Simulation summary

Calculations on a (100)-cut slab of ScZr2Co (about 9 Å thick (on the ordered crystal's own axes)) with PBEsol yield an E_vac − E_F of 3.6 eV.
Calculations on the (110) surface plane of tetragonal CaBi (space group P4/mmm) (7.9 Å film) with r2SCAN yield an E_vac − E_F of 3.2 eV.
Calculations on the (100) surface plane of orthorhombic Au5Ag2Al (space group Pbam) (11.2 Å film) with MGGAC yield an E_vac − E_F of 4.6 eV.
With r²SCAN+rVV10, we obtain for the (10-10) surface plane of hexagonal ZrCoC (space group P-62m) (20.6 Å film) an E_vac − E_F of 3.4 eV.
With r²SCAN+SOC, we obtain for the (101) surface plane of tetragonal Zr3Ti2Ag (space group P4/mmm) (11.9 Å film) an E_vac − E_F of 3.5 eV.
In the lab, VO2 (P21/c) shows a work function of 4.81 eV. Calculations on the (100) surface of VO2 (space group I4/m) (10.0 Å film) with PBEsol yield an E_vac − E_F of 5.6 eV.
With OFR2, we obtain for the (010) surface plane of orthorhombic LaYCo2 (space group Amm2) (10.0 Å film) an E_vac − E_F of 3.1 eV.
Calculations on the (100) surface plane of monoclinic Ru3Co3Ni2Al4 (space group P2/m) (12.1 Å film) with HSE06 (remark: doubtful) yield an E_vac − E_F of 4.8 eV.
Calculations on the (100) surface of Ru2NiCuAl4 (space group I4mm) (10.0 Å film) with r²SCAN+rVV10 yield an E_vac − E_F of 5.0 eV.
Calculations on the (11-20) surface plane of hexagonal HfNiGe (space group P6_3mc) (8.1 Å film) with PBEsol yield an E_vac − E_F of 4.4 eV.
With vdW-DF, we obtain for the (100) surface of ScZrTe (space group P4/nmm) (12.2 Å film) an E_vac − E_F of 3.0 eV.
With WC, we obtain for the (110) surface plane of tetragonal CaMgLa2 (space group P4/mmm) (5.7 Å film) an E_vac − E_F of 2.2 eV.
Calculations on a sheet of CuAs2Se (space group P3m1) (1 layer) with LDA (remark: doubtful) yield an E_vac − E_F of 4.6 eV.
With PBEsol, we obtain for the (110) surface plane of orthorhombic LaPdIn4 (space group Cmcm) (8.8 Å film) an E_vac − E_F of 3.6 eV.
With r2SCAN, we obtain for the (100) surface plane of tetragonal HfNb4N5 (space group I4/m) (14.1 Å film) an E_vac − E_F of 3.1 eV.
With PBEsol, we obtain for a (100)-cut slab of Zr2Ni2Sb (about 10 Å thick (on the ordered crystal's own axes), with Co for the outermost Ni) an E_vac − E_F of 3.6 eV.
With optB88-vdW, we obtain for the (100) surface plane of tetragonal PdZn3 (space group I4/mmm) (5.7 Å film) an E_vac − E_F of 4.4 eV.
Calculations on the (101) surface plane of tetragonal NbW4Mo5 (space group P4/mmm) (9.3 Å film) with r²SCAN+SOC yield an E_vac − E_F of 3.9 eV.
Calculations on a (110)-cut slab of Nb4Mo (about 10 Å thick ({310} on the underlying cubic axes), with W for the outermost Nb) with AM05 yield an E_vac − E_F of 3.6 eV.
Calculations on the (100) surface plane of monoclinic Cu5Ge (space group C2/m) (7.6 Å film) with r2SCAN yield an E_vac − E_F of 4.2 eV.
Calculations on the (110) surface of SrMgLaIn (space group P4mm) (11.1 Å film) with PBEsol yield an E_vac − E_F of 3.0 eV.
With r2SCAN, we obtain for the (001) surface plane of orthorhombic Zr6Ru5Pd (space group Immm) (20.7 Å film) an E_vac − E_F of 4.1 eV.
Calculations on a (0001)-cut slab of Ta2WCo9 (about 12 Å thick ({111} on the underlying cubic axes), with Rh for the outermost Co) with PBEsol yield an E_vac − E_F of 5.3 eV.
With r2SCAN, we obtain for the (11-20) surface plane of rocksaline MgMoN2 (5.8 Å film) an E_vac − E_F of 3.3 eV.
Calculations on a 2D form of monoclinic ScIBr (space group P2_1/m) (2 layers) with r2SCAN yield an E_vac − E_F of 3.3 eV.
With MS-PBEl, we obtain for the (010) surface plane of HT-TiPtGe (space group Pnma) (7.7 Å film) an E_vac − E_F of 4.5 eV.
Calculations on a Br-for-Se substitution in a sheet of ordered GeSe0.5Te0.5 (under +0.75% of biaxial strain in its plane, 25% Br) with LDA (remark: doubtful) yield an E_vac − E_F of 3.6 eV.
Calculations on the (010) surface of V4Cr3 (space group Cm) (7.2 Å film) with HSE06 yield an E_vac − E_F of 3.8 eV.
With HSE06, we obtain for the (11-20) surface plane of hexagonal ordered ScTe0.5S0.5 (space group P6_3/mmc) (3.8 Å film) an E_vac − E_F of 3.7 eV.
With HSE06, we obtain for the (100) surface plane of tetragonal Ti2Ga5 (space group P4/mbm) (9.0 Å film) an E_vac − E_F of 3.9 eV.
With r²SCAN+SOC, we obtain for the (11-20) surface plane of hexagonal Pt2Zn4AlSi (space group P-6m2) (10.4 Å film) an E_vac − E_F of 4.8 eV.
Calculations on a (100) film of LaRhPdSbAs (about 9 Å thick (on the ordered crystal's own axes)) with rMGGAC yield an E_vac − E_F of 4.1 eV.